Calculated properties

Rb₂MoCl₂F₄ in #12 was studied in HSE06, where its magnitude of the largest Mo magnetic moment within atomic spheres equals 1.06 μB.